Simulation summary

compound  space group  case  method  result
RuCrZrTi  P4mm, tetragonal  -  GGA-PBEsol  frequency of the lowest Γ-point optical mode (negative values denote imaginary frequencies) 139.2 cm-1
CaCu2P  I-4m2  -  r²SCAN  frequency of the lowest Γ-point optical mode (negative values denote imaginary frequencies) 108.2 cm-1
AlGa2Sb3  P6_3mc, hexagonal  -  r²SCAN  frequency of the lowest Γ-point optical mode (negative values denote imaginary frequencies) 29.72 cm-1; Tr(κ_L)/3 at room temperature 33.84 W m⁻¹ K⁻¹; lattice thermal conductivity κ_⊥ (normal to c) at room temperature 37.33 W m⁻¹ K⁻¹; κ_L,c(300 K) 26.86 W m⁻¹ K⁻¹; mean phonon thermal conductivity κ_ph at room temperature, excluding phonon-isotope scattering 34.51 W m⁻¹ K⁻¹
VIr2Rh  P4/mmm  -  PET-OMAD-S (machine-learned potential)  frequency of the lowest Γ-point optical mode (negative values denote imaginary frequencies) 125.7 cm-1
Ga7NP3Bi3  R3m, rhombohedral  -  PET-OMat-S (machine-learned potential)  frequency of the lowest Γ-point optical mode (negative values denote imaginary frequencies) 19.31 cm-1
GeAs2Te4  R-3m, rhombohedral  under biaxial strain of +1.2% in the (0001) plane  LDA  frequency of the lowest Γ-point optical mode (negative values denote imaginary frequencies) -53.71 cm-1
wurtzite boron phosphide  -  under biaxial strain of +0.75% in the (11-20) plane  PET-OMAD-S (machine-learned potential)  frequency of the lowest Γ-point optical mode (negative values denote imaginary frequencies) 192.2 cm-1
ZnNi2Mo  P4/mmm, tetragonal  -  GGA-PBEsol  frequency of the lowest Γ-point optical mode (negative values denote imaginary frequencies) 143.9 cm-1
Cu2AuIr  R3m, rhombohedral  fixed NiAuCu2 cell  GGA-PBEsol  frequency of the lowest Γ-point optical mode (negative values denote imaginary frequencies) 66.44 cm-1
AlSiP  P3m1, trigonal  -  GGA-PBEsol  frequency of the lowest Γ-point optical mode (negative values denote imaginary frequencies) 89.74 cm-1; Tr(κ_L)/3 at room temperature 71.89 W m⁻¹ K⁻¹; lattice thermal conductivity κ_⊥ (normal to c) at room temperature 74.84 W m⁻¹ K⁻¹; κ_L,c(300 K) 66.00 W m⁻¹ K⁻¹; mean phonon thermal conductivity κ_ph at room temperature, excluding phonon-isotope scattering 72.69 W m⁻¹ K⁻¹
ordered Mg0.25Cd0.25Zn0.5S  P-42m, tetragonal  -  r²SCAN  frequency of the lowest Γ-point optical mode (negative values denote imaginary frequencies) 70.84 cm-1
CuInS2  P3m1, trigonal  -  GGA-PBEsol  frequency of the lowest Γ-point optical mode (negative values denote imaginary frequencies) 72.85 cm-1
AlPd3  Pm-3m, cubic  fixed Pd3In cell  LDA  frequency of the lowest Γ-point optical mode (negative values denote imaginary frequencies) 101.5 cm-1
wurtzite magnesium telluride  P6_3mc, hexagonal  -  GGA-PBEsol  frequency of the lowest Γ-point optical mode (negative values denote imaginary frequencies) 36.36 cm-1; Tr(κ_L)/3 at room temperature 8.319 W m⁻¹ K⁻¹; lattice thermal conductivity κ_⊥ (normal to c) at room temperature 7.864 W m⁻¹ K⁻¹; κ_L,c(300 K) 9.227 W m⁻¹ K⁻¹; mean phonon thermal conductivity κ_ph at room temperature, excluding phonon-isotope scattering 8.549 W m⁻¹ K⁻¹
In3Se2SF3  R32  -  PET-MAD-S 1.6+D3(BJ) (machine-learned potential)  frequency of the lowest Γ-point optical mode (negative values denote imaginary frequencies) -125.8 cm-1
V2LuYSe8  I-4, tetragonal  under biaxial strain of +1.5% in the (001) plane  GGA-PBEsol  frequency of the lowest Γ-point optical mode (negative values denote imaginary frequencies) 28.82 cm-1